First-principles data

compound  symmetry  case  functional  remark  result
ScNb2Mo  Immm  -  DFT (PBEsol)  -  DOS within ~0.2 eV of E_F 1.305 states/eV per atom; average electron speed at the Fermi level 3.525 10⁵ m/s; G_VRH 52.43 GPa; Young's modulus E in the Hill approximation 140.1 GPa; intraband plasma frequency ω_p (isotropic average) 5.804 eV; direction-averaged ρλ 6.287 10⁻¹⁶ Ω m²
ordered Ni4Sn0.5Ge0.5  C2/m  -  BEEF-vdW  doubtful  DOS within ~0.2 eV of E_F 1.126 states/eV per atom
YB2C2  I4/mcm  -  DFT (r2SCAN)  -  DOS within ~0.2 eV of E_F 0.157 states/eV per atom
NiAu2CuSn2  Immm  +2.25% uniaxial strain along [001], other dimensions held  AM05  -  DOS within ~0.2 eV of E_F 0.447 states/eV per atom
ordered SnSSe0.5Te0.5  P3m1  -  rVV10  -  DOS within ~0.2 eV of E_F 0.322 states/eV per atom; G_VRH 13.13 GPa; Young's modulus E in the Hill approximation 34.66 GPa; C11 73.78 GPa; C12 30.43 GPa; C13 19.20 GPa
ZrTa2W3  P4/mmm  -  MS1  -  DOS within ~0.2 eV of E_F 0.951 states/eV per atom
CaAu2P4  I4/mmm  at the lattice parameters of CaNi2P4  DFT (PBEsol)  -  DOS within ~0.2 eV of E_F 0.543 states/eV per atom
CsAs  Cmcm  -  DFT (PBEsol)  -  DOS within ~0.2 eV of E_F 0.477 states/eV per atom
ordered Si0.5Ge0.375Sn0.125  P3m1  -  vdW-DF2  -  DOS within ~0.2 eV of E_F 0.048 states/eV per atom
AgInSe2  P3m1  -  PBEsol+D3  -  DOS within ~0.2 eV of E_F 0.187 states/eV per atom; average electron speed at the Fermi level 2.632 10⁵ m/s
AlPt  P4/mmm  -  DFT (r2SCAN)  -  DOS within ~0.2 eV of E_F 0.314 states/eV per atom
AuCu5  P4/mmm  -  PBEsol+SOC  -  DOS within ~0.2 eV of E_F 0.281 states/eV per atom
Ba3InO  Pm-3m  -  hybrid DFT (HSE06)  -  DOS within ~0.2 eV of E_F 0.809 states/eV per atom
HfNbV2C4  P2/m  -  DFT (PBEsol)  -  DOS within ~0.2 eV of E_F 0.447 states/eV per atom; G_VRH 210.9 GPa; Young's modulus E in the Hill approximation 512.0 GPa; Hill-averaged Poisson ratio 0.214; v_L (polycrystal) 8.201 km s⁻¹; shear sound speed (polycrystalline) 4.947 km s⁻¹
TiV3C2P2  P3m1  -  r²SCAN+SOC  -  DOS within ~0.2 eV of E_F 0.358 states/eV per atom
BaAgZn2Ga  Imm2  at 3 GPa  DFT (PBEsol)  -  DOS within ~0.2 eV of E_F 0.486 states/eV per atom